Computed values

orthorhombic Al₄AuIrY₂ (space group Amm2, no. 38) was studied in r²SCAN, where its worst-axis resistivity scaling figure of merit ρ_0 × λ equals 43.5 ×10⁻¹⁶ Ω m².